First-principles data

HSE06+BSE run on MgSO4 (I-4) finished: binding energy of the lowest direct exciton = 1.974 eV, refractive index at 589 nm with excitons = 1.475 [measured: MgSO4 (rhombic): refractive index 1.56 (at 589 nm)]
G0W0+BSE run on B3 BeS finished: binding energy of the lowest direct exciton = 0.408 eV, energy of the lowest bright exciton = 6.951 eV, refractive index at 589 nm with excitons = 2.353
HSE06+BSE run on M'-YTaO4 finished: binding energy of the lowest direct exciton = 1.141 eV, energy of the lowest bright exciton = 5.450 eV, refractive index at 589 nm with excitons = 2.187
HSE06+BSE run on YInW2O8 (P-3m1) finished: binding energy of the lowest direct exciton = 1.522 eV, energy of the lowest bright exciton = 3.776 eV, refractive index at 589 nm with excitons = 1.980
HSE06+BSE run on AgBC4N4 (P-43m), [001] axis strained uniaxially by -3% finished: binding energy of the lowest direct exciton = 1.815 eV, energy of the lowest bright exciton = 4.176 eV, refractive index at 589 nm with excitons = 1.681
HSE06+BSE run on InIBr2 (Cm) finished: binding energy of the lowest direct exciton = 0.864 eV
HSE06+BSE run on RbKS (F-43m) finished: binding energy of the lowest direct exciton = 0.697 eV, energy of the lowest bright exciton = 2.688 eV, refractive index at 589 nm with excitons = 2.225
G0W0+BSE run on Al2TeSe4 (I4/m), uniaxial strain ∥ [110]: -3%, transverse dimensions constant (remark: doubtful: the k-mesh, or the interpolation on it, may be too coarse) finished: binding energy of the lowest direct exciton = 0.354 eV
G0W0+BSE run on Li2HfO3 (C2/m) finished: binding energy of the lowest direct exciton = 0.915 eV, energy of the lowest bright exciton = 6.128 eV, refractive index at 589 nm with excitons = 1.886
HSE06+BSE run on Li4Cl3Br (Pm-3m) finished: binding energy of the lowest direct exciton = 0.680 eV, energy of the lowest bright exciton = 6.617 eV, refractive index at 589 nm with excitons = 1.897
HSE06+BSE run on BrCl (Cmcm), biaxially strained by +0.5% in the (100) plane finished: binding energy of the lowest direct exciton = 1.637 eV, energy of the lowest bright exciton = 2.640 eV
HSE06+BSE run on CaO2 (C2/c), uniaxial strain ∥ [010]: +3%, transverse dimensions constant finished: binding energy of the lowest direct exciton = 2.029 eV, energy of the lowest bright exciton = 4.725 eV, refractive index at 589 nm with excitons = 1.855 [measured: unstrained CaO2 (tetragonal, I4/mmm): refractive index 1.895 (at 589 nm)]